## ordered GaTe₀.₅Se₀.₅, nanosheet
HISS results
ionisation energy: 6.20 eV

## Ta2Se in P4/nmm
rMS-RPBEl results
remark: doubtful: it includes the strain energy of another functional's geometry
ΔHf: -0.39 eV/atom